Computed values

When Ga4PSb2As in Pm is calculated with HSE06, the calculated band gap is 0.80 eV.

When CuNi2Sn in R3m is calculated with PBEsol, the calculated band gap is 0.00 eV.

When CrCsF6K in F-43m (at the lattice parameters of CsKMoF6) is calculated with PBE, the calculated band gap is 0.00 eV.

When CuGeLi2 in F-43m is calculated with AM05, the calculated band gap is 0.00 eV.

We ran mBJ on AlGaO6Sc2 in P-6m2 and found that its calculated band gap is 5.27 eV.

We ran PBEsol on CdBiS2Cl in Pnma (-1% biaxial strain in the (100) plane) and found that its calculated band gap is 1.97 eV.

We ran PBEsol on FeNiPt in I4mm (at the lattice parameters of FeCoNi) and found that its calculated band gap is 0.00 eV.

When Al2As2GaSb in P3m1 (at the lattice parameters of GaAl2P2Sb) is calculated with HSE03, the calculated band gap is 0.95 eV.